{"compound": "H-transfer step from adsorbed SiHCl3 to the Rh(100) surface, SiHCl3* → SiCl3* + H*", "method": "rev-vdW-DF2", "remark": "this method missed its lab check; it probably has a faster way to split; the saddle is mainly another motion than the bond's breaking", "forward activation barrier from the adsorbed reactant [eV]": 0.12, "E_a,app (from the gas-phase reactant) [eV]": -0.50}
{"compound": "dissociation of adsorbed CH3CH(CH3)OH into adsorbed CH3C(CH3)OH and H on the Ru(0001) surface precovered with 1.9 MeCp ligands per nm²", "system": "supercell area of 1.59 nm²", "method": "r2SCAN+rVV10//rev-vdW-DF2", "remark": "the same calculation in rev-vdW-DF2 missed its lab check on clean surfaces' barriers", "forward activation barrier from the adsorbed reactant [eV]": 0.92}
{"compound": "HCOOH(ads) → COOH(ads) + H(ads) on Mo(321) at a PhEt precoverage of 1.2 nm⁻²", "system": "1.67 nm² cell, PhEt: ethylbenzene", "method": "rev-vdW-DF2", "remark": "this method missed its lab check on clean surfaces' barriers", "forward activation barrier from the adsorbed reactant [eV]": 0.37, "reverse barrier height, E_b,rev, from products at infinite separation on the surface [eV]": 0.99}
{"compound": "dissociation of adsorbed SiCl2F into adsorbed SiCl2 and adsorbed F on the Si-terminated (021) surface of ZrSi2 (c < a < b setting)", "method": "RPBE//rev-vdW-DF2", "forward activation barrier from the adsorbed reactant [eV]": 1.15}
{"compound": "decomposition of Co(CH2CHCH2)(CO)3* to Co(CO)3* + CH2CHCH2* on N(CH3)2-covered Co/Si-terminated CoSi(100) at 2.6 N(CH3)2/nm²", "system": "supercell area of 1.56 nm²", "method": "optB88-vdW//rev-vdW-DF2", "remark": "the same calculation in rev-vdW-DF2 missed its lab check on clean surfaces' barriers; an adsorbed state may be short-lived; the path may rise further; only an estimate, as no saddle converged; further bonds break past the saddle", "forward activation barrier from the adsorbed reactant [eV]": 0.49}
{"compound": "the reaction (CH3)3CNH2* → CH3C(CH2)(CH3)NH2* + H* on Ir(111) precovered with 1.9 (EtCp) per nm²", "system": "1.61 nm² cell", "method": "optB88-vdW//rev-vdW-DF2", "remark": "the same calculation in rev-vdW-DF2 missed its lab check on clean surfaces' barriers", "forward activation barrier from the adsorbed reactant [eV]": 1.05}
{"compound": "WOF4* → WF4* + O* on I-precovered, Si-terminated tetragonal WSi2(112) (5.6 I/nm²)", "system": "supercell area of 1.24 nm²", "method": "rev-vdW-DF2", "remark": "this method missed its lab check on clean surfaces' barriers; the surface itself rearranges; the layer has a lower arrangement that the search missed; the layer rearranges into a higher form than its reference, and a lower one may exist; may include a further rebuilding of the surface; DFT didn't follow the whole path", "forward activation barrier from the adsorbed reactant [eV]": 2.48}
{"compound": "reaction SiH3CH3* → SiH2CH3* + H* on Si-terminated CoSi2(111) precovered with 2.7 Me-amd per nm²", "system": "1.49 nm² cell, Me-amd: N,N'-dimethylacetamidinate", "method": "optB88-vdW//rev-vdW-DF2", "remark": "the same calculation in rev-vdW-DF2 missed its lab check on clean surfaces' barriers; the layer rearranges into a lower form than its reference; the layer has a lower arrangement that the search missed; counts from the reactant's rearranged layer; the top may be too high, as its layer is in a higher form than the reactant's", "forward activation barrier from the adsorbed reactant [eV]": 1.12}
{"compound": "dissociation of BH2N(C(CH3)(NCH3))(CH3)* into BHN(C(CH3)(NCH3))(CH3)* and H* on Cu(111)", "method": "optB88-vdW//rev-vdW-DF2", "remark": "the same calculation in rev-vdW-DF2 missed its lab check; a lower, chelated state may have been missed", "forward activation barrier from the adsorbed reactant [eV]": 0.78}
{"compound": "reaction Ta(HN(CH3)2)(N(CH3)2)4(NH2)* → Ta(N(CH3)2)4(NH2)* + HN(CH3)2* on N-terminated ε-TaN(10-11)", "method": "r2SCAN+rVV10//rev-vdW-DF2", "remark": "the same calculation in rev-vdW-DF2 missed its lab check", "forward activation barrier from the adsorbed reactant [eV]": 0.34}
{"compound": "the reaction SiH3CH3* → SiH2CH3* + H* on Ni/Si-terminated NiSi(111) precovered with 2.6 PF3 per nm²", "system": "1.16 nm² cell", "method": "rev-vdW-DF2", "remark": "this method missed its lab check on clean surfaces' barriers", "forward activation barrier from the adsorbed reactant [eV]": 0.52, "E_a,app (from the gas-phase reactant) [eV]": 0.14, "change in apparent activation energy relative to the clean surface, both measured from the gas phase [eV]": 0.34}
{"compound": "cleavage of ZrBr4* into ZrBr3* + Br* on a D0₂₃ ZrAl3(110) slab terminated by Al", "method": "rev-vdW-DF2", "remark": "this method missed its lab check", "forward activation barrier from the adsorbed reactant [eV]": 0.79, "E_a,app (from the gas-phase reactant) [eV]": -1.74}
{"compound": "the reaction SiH3Cl* → SiH3* + Cl* on Si-terminated tetragonal MoSi2(112) precovered with 9.7 CO per nm²", "system": "1.24 nm² cell", "method": "rev-vdW-DF2", "remark": "this method missed its lab check on clean surfaces' barriers; the surface itself rearranges; the layer rearranges into a lower form than its reference; an adsorbed state may be short-lived; the layer has a lower arrangement that the search missed; counts from the reactant's rearranged layer; the top may be too high, as its layer is in a higher form than the reactant's; may include a further rebuilding of the surface; only an estimate, as no saddle converged", "forward activation barrier from the adsorbed reactant [eV]": 1.91}
{"compound": "H scission step AlH2(N(CH3)2)* → AlH(N(CH3)2)* + H* on the Al termination of Ni2Al3(10-11)", "method": "rev-vdW-DF2", "remark": "this method missed its lab check", "forward activation barrier from the adsorbed reactant [eV]": 0.52, "E_a,app (from the gas-phase reactant) [eV]": -2.13}
{"compound": "reaction Al(iPr-amd)(CH3)* → Al(CH3)* + iPr-amd* on Co(0001)", "system": "iPr-amd: N,N'-diisopropylacetamidinate", "method": "r2SCAN+rVV10//rev-vdW-DF2", "remark": "the same calculation in rev-vdW-DF2 missed its lab check", "forward activation barrier from the adsorbed reactant [eV]": 0.63}
{"compound": "elementary step CF2C(O)CHC(CF3)O* → CF2C(O)CC(CF3)O* + H* on the Al/Cu-terminated η2-CuAl(001) surface, with cell axes ordered b < c < a", "method": "optB88-vdW//rev-vdW-DF2", "remark": "the same calculation in rev-vdW-DF2 missed its lab check", "forward activation barrier from the adsorbed reactant [eV]": 1.78}
{"compound": "the reaction Al(CH3)(Cp)* → Al(Cp)* + CH3* on Al/Ru-terminated RuAl(110)", "method": "rev-vdW-DF2", "remark": "this method missed its lab check; an adsorbate's ring lies on the surface, and has nearly left its metal", "forward activation barrier from the adsorbed reactant [eV]": 0.51}
{"compound": "elementary step CH2C* + * → CHC* + H* on NiAl(100) with Al termination", "method": "RPBE//rev-vdW-DF2", "forward activation barrier from the adsorbed reactant [eV]": 1.01}
{"compound": "reaction Ru(chd)(CO)* → Ru(chd)* + CO* on Ru/Si-terminated CsCl-type RuSi(110) precovered with 14.4 Si per nm²", "system": "0.97 nm² cell, chd: 1,3-cyclohexadiene", "method": "rev-vdW-DF2", "remark": "this method missed its lab check on clean surfaces' barriers; the surface itself rearranges; the saddle has no imaginary mode on a rigid slab", "forward activation barrier from the adsorbed reactant [eV]": 1.20}
{"compound": "reaction TiCpCl3* → TiCl3* + (Cp)* on Al-terminated Al3Ti(110) precovered with 17.1 Al per nm²", "system": "supercell area of 1.4 nm²", "method": "r2SCAN+rVV10//rev-vdW-DF2", "remark": "the same calculation in rev-vdW-DF2 missed its lab check on clean surfaces' barriers; the barrier may be too high, as the path starts above the reactants' lowest state; DFT didn't follow the whole path", "forward activation barrier from the adsorbed reactant [eV]": 1.59, "E_a,app (from the gas-phase reactant) [eV]": 0.72}
{"compound": "the reaction Hf(N(CH3)2)2(NH2)(Cp)* → Hf(N(CH3)2)2(Cp)* + NH2* on Hf/N-terminated HfN(100)", "method": "optB88-vdW//rev-vdW-DF2", "remark": "the same calculation in rev-vdW-DF2 missed its lab check", "forward activation barrier from the adsorbed reactant [eV]": 0.86}